1. (110) NiRh₂Sb₃Te₃ surface (Pmn2₁): PET-MAD ΔE_ads of undissociated H₂ (relaxed and computed with an ML potential) -0.14 eV
2. (0001) AlAuTi surface (P6₃/mmc): PET-MAD ΔE_ads of undissociated H₂ (relaxed and computed with an ML potential) -0.35 eV